## pristine TiN (100) facet, C atom (in C3H9Si; bonded to 3 H and Si; one of 3 alike) of the adsorbed product of the step SiMe3(NMe2) → SiMe3* + NMe2*, adsorption density 0.86 nm⁻²
PBEsol ΔSCF on r2SCAN+rVV10 geometries results
remark: its lab check passed, but had no case like this; the product may have lower forms; the hole is probably overscreened in this small cell
binding energy E_b of the carbon 1s level with respect to the Fermi energy after calibration to one experimental line: 285.22 eV

## α-cristobalite SiO2(101) surface with 4.9 single silanol groups per nm², C atom (in C2H6Al; bonded to 3 H and Al; one of 2 alike) of the adsorbed product of the step O-SiMe3* + AlMe3 → O-AlMe2* + SiMe4 (earlier: SiMe3(NMe2) binds at O-H and loses NMe2 as HNMe2), adsorption density 0.61 nm⁻²
PBEsol ΔSCF on r2SCAN+rVV10 geometries results
remark: its lab check passed, but had no case like this; the product may have lower forms
BE(C 1s) relative to E_vac of the surface prior to adsorption (single-line experimental calibration): 289.16 eV

## β-Si3N4(0001) with 6.0 OH and 6.0 NH per nm², C atom (in C6H18HfN3; bonded to 3 H and N; one of 6 alike) of the adsorbed product of the step O-H* + Hf(NMe2)4 → O-Hf(NMe2)3* + HNMe2, coverage 0.67 per nm²
PBEsol ΔSCF on r2SCAN+rVV10 geometries results
remark: its lab check passed, but had no case like this; the surface is metastable, as it has a lower form; the product may have lower forms
BE(C 1s) relative to E_vac of the surface prior to adsorption (single-line experimental calibration): 291.01 eV

## clean Ir(111), C atom (bonded to H and 2 C, and to Ir of the surface; C-C 1.48 to 1.52 Å, C-surface Ir 2.12 Å; one of 3 alike) of intact adsorbed CpH, adsorption density 0.98 nm⁻²
PBEsol ΔSCF on r2SCAN+rVV10 geometries results
remark: its lab check passed, but had no case like this
binding energy E_b of the carbon 1s level with respect to the Fermi energy after calibration to one experimental line: 283.78 eV